First-principles data

Task: estimate the r2SCAN+U result for MnTi2GeO6 (space group R3).
Answer: centroid of the Mn-projected phonon DOS 153 cm-1, centroid of the Ti-projected phonon DOS 305 cm-1, centroid of the Ge-projected phonon DOS 171 cm-1 and centroid of the O-projected phonon DOS 397 cm-1

Task: estimate the r2SCAN meta-GGA result for La2O2(O2) (space group C2/m).
Answer: centroid of the La-projected phonon DOS 144 cm-1 and centroid of the O-projected phonon DOS 352 cm-1

Q: What does r2SCAN+U give for Ni2GaO4 (space group Fd-3m)?
A: The centroid of the Ni-projected phonon DOS is 264 cm-1, the centroid of the Ga-projected phonon DOS is 232 cm-1 and the centroid of the O-projected phonon DOS is 415 cm-1.

Q: What does r2SCAN meta-GGA give for PbLa3VO8 (space group Cmcm)?
A: The centroid of the Pb-projected phonon DOS is 91 cm-1, the centroid of the La-projected phonon DOS is 137 cm-1, the centroid of the V-projected phonon DOS is 410 cm-1 and the centroid of the O-projected phonon DOS is 375 cm-1.

Q: What does r2SCAN meta-GGA give for DyCoIn5 (space group P4/mmm)?
A: The centroid of the Dy-projected phonon DOS is 104 cm-1, the centroid of the Co-projected phonon DOS is 169 cm-1 and the centroid of the In-projected phonon DOS is 109 cm-1.

Task: estimate the r2SCAN meta-GGA result for BaSr(CO3)2 (space group C2/c).
Answer: centroid of the Ba-projected phonon DOS 98 cm-1, centroid of the Sr-projected phonon DOS 140 cm-1, centroid of the C-projected phonon DOS 1004 cm-1 and centroid of the O-projected phonon DOS 479 cm-1

Task: estimate the r2SCAN+rVV10 result for Cs4MnSe4 (space group Ccce).
Answer: mean vibrational frequency 91 cm-1, Debye temp. (from avg. phonon frequency) 175 K, widest phononic band gap 81 cm-1, zero-point energy correction 17.0 meV atom⁻¹ and isochoric specific heat capacity (298 K) 0.242 J/g·K

Q: What does r2SCAN+U give for La2BiNiO6 (space group P21/c)?
A: The mean vibrational frequency is 253 cm-1, the Debye temp. (from avg. phonon frequency) is 485 K, the widest phononic band gap is 0 cm-1, the zero-point energy correction is 47.0 meV atom⁻¹ and the isochoric specific heat capacity (298 K) is 0.337 J/g·K.

Task: estimate the r2SCAN+U result for CrSnIrO6 (space group P42nm).
Answer: centroid of the Cr-projected phonon DOS 313 cm-1, centroid of the Sn-projected phonon DOS 208 cm-1, centroid of the Ir-projected phonon DOS 209 cm-1 and centroid of the O-projected phonon DOS 492 cm-1

Task: estimate the r2SCAN meta-GGA result for NaTlF4 (space group P3121).
Answer: centroid of the Na-projected phonon DOS 173 cm-1, centroid of the Tl-projected phonon DOS 116 cm-1 and centroid of the F-projected phonon DOS 266 cm-1

Q: What does r2SCAN meta-GGA give for Rh2S3 (dirhodium trisulfide) (space group R-3c)?
A: The centroid of the Rh-projected phonon DOS is 193 cm-1 and the centroid of the S-projected phonon DOS is 327 cm-1.

Q: What does r2SCAN+rVV10 give for SrBr2 (space group P4/n)?
A: The centroid of the Sr-projected phonon DOS is 103 cm-1 and the centroid of the Br-projected phonon DOS is 96 cm-1.